[HSE06 on r2SCAN+rVV10 geometries] scandium-doped HfO2, monoclinic P21/c polymorph, 6.25% cation-site substitution, 1.56% of O sites vacant as compensation, on a (001) polar-phase template at +3% epitaxial strain, in its own energetically favored orientation, one Hf30Sc2O63 quasirandom configuration (remark: not checked against measurements): energy of the highest filled state with respect to the polar Pca2_1 film's, with the anions as the alignment reference = 0.08 eV, conduction band minimum relative to that of the polar Pca21 film (aligned at the anions) = 0.21 eV
[HSE06 on r2SCAN+rVV10 geometries] barium-doped HfO2, monoclinic P21/c polymorph, 6.25% cation-site substitution, 3.12% of O sites vacant as compensation, on a (111) polar-phase template at +2% epitaxial strain, in its own energetically favored orientation, one Hf30Ba2O62 quasirandom configuration (remark: not checked against measurements; the monoclinic phase is strongly distorted): energy of the highest filled state with respect to the polar Pca2_1 film's, with the anions as the alignment reference = -0.19 eV, conduction band minimum relative to that of the polar Pca21 film (aligned at the anions) = -0.16 eV
[HSE06 on r2SCAN+rVV10 geometries] titanium-doped HfO2 in the polar Pca2_1 phase, Ti on 12.5% of cation sites, on a (001) polar-phase template at -2% epitaxial strain, in its own energetically favored orientation, one Hf28Ti4O64 quasirandom configuration (remark: not checked against measurements): energy of the highest filled state with respect to the polar Pca2_1 film's, with the anions as the alignment reference = -0.08 eV, conduction band minimum relative to that of the polar Pca21 film (aligned at the anions) = -0.09 eV
[HSE06 on r2SCAN+rVV10 geometries] tin-doped ZrO2 in the polar Pca2_1 phase, Sn on 6.25% of cation sites, on a (111) polar-phase template at +2% epitaxial strain, in its own energetically favored orientation, one Zr30Sn2O64 quasirandom configuration (remark: not checked against measurements): energy of the highest filled state with respect to the polar Pca2_1 film's, with the anions as the alignment reference = 0.00 eV, conduction band minimum relative to that of the polar Pca21 film (aligned at the anions) = 0.00 eV